amorphous indium gallium oxide (1:5 In:Ga) with one O replaced by N, q = 0, bond distances in Å: N-Ga 1.91, N-Ga 1.94, N-In 2.12 by DFT (r2SCAN) (remark: a learned potential made the glass) => net atomic charge of that N from Bader analysis -1.13 e